Computed values

Within r²SCAN ΔSCF on r²SCAN+rVV10 geometries, a Cl atom (bonded to Ti, and to 2 Hf of the surface) of intact adsorbed TiCl4 on bare monoclinic HfO2(001) (coverage 0.95 per nm²) (remark: its lab check passed, but had no case like this; the surface is metastable, as it has a lower form; at best metastable, as a reacted form is lower) is found to have an EB(Cl 2p3/2) (adsorbate-free surface E_vac = 0, calibrated to one experimental line) of 204.92 eV.